DFT results

formula; space group; case; functional; remark; result
La18Ni12O41; Cm; interstitial Zn; r2SCAN+U; -; "volume change on inserting one Zn atom 28.0 Å³; Zn-induced change in net cell magnetic moment (one atom added) 1.7 μB"
Sc4C3; I-43d; interstitial Zn; r²SCAN; -; "volume change on inserting one Zn atom 24.4 Å³; Zn-induced change in net cell magnetic moment (one atom added) 1.98 μB"
MgHgSeS; R3m; Zn(i); r2SCAN+rVV10; with one Hg atom pushed out of its site; volume change on inserting one Zn atom 10.8 Å³
rutile TiO2; P42/mnm; interstitial Zn; r²SCAN; -; "volume change on inserting one Zn atom 15.6 Å³; Zn-induced change in net cell magnetic moment (one atom added) 0.00 μB"